wurtz-stannite MgCu2SiS4 / HSE / calculated widest gap in the density of states around E_F: 3.124 eV / calculated gap between the highest occupied and lowest unoccupied levels: 3.124 eV [lab value: band gap = 3.2 eV (orthorhombic)]
Co3Sn4 [R-3m] / GGA-PBEsol / electronic density of states near the Fermi level (within about 0.2 eV): 0.820 states/eV per atom / modulus of rigidity (Hill average): 55.28 GPa / polycrystalline Young's modulus (Hill): 144.3 GPa / C11: 177.5 GPa / C12: 96.02 GPa / C13: 97.87 GPa
hexagonal Ta2NbMoSe8 [P-6m2], point defect Sb_Nb, 1 in 4 / LDA (remark: doubtful: the cells may differ in a second way, such as a distortion that only some of them made, so their differences needn't come from the stated change) / electronic density of states near the Fermi level (within about 0.4 eV): 0.496 states/eV per atom
SrRh2B2 [Fddd] / HSE / electronic density of states near the Fermi level (within about 0.2 eV): 0.118 states/eV per atom
InAlS2 [C2/m], Cl substituting for S (2-fold site), 1 in 16 / PET-OMat-S (machine-learned potential) / substitutional energy: -0.57 eV
tetragonal InGaSe2 [P4/mmm] / HISS / electronic density of states near the Fermi level (within about 0.4 eV): 0.322 states/eV per atom
trigonal LaAlWO6(11-20) slab [P312], 10.1 Å film / SCAN+rVV10 / E_vac − E_CBM: 4.05 eV
cubic Ti3HfCN3 [Pm-3m], point defect N_i (q = 0), 32-atom cell, from the pure elements / r²SCAN / ΔE_f: 2.88 eV
hexagonal molybdenum mononitride [P63/mmc], point defect Ta_Mo (site 2 of 2), 1 in 16 / GGA-PBEsol / substitutional energy: -1.66 eV
rhombohedral Ag6InAl [R-3] / GGA-PBEsol / electronic density of states near the Fermi level (within about 0.4 eV): 0.266 states/eV per atom
monoclinic vanadium trioxide(001) slab [C2/m], 12.9 Å film / r²SCAN (remark: doubtful) / largest atomic spin magnetic moment: 1.661 μB
Cd2SnGeP4 [I-4], (100) surface, 8.7 Å film / HSE / calculated min. direct gap: 1.377 eV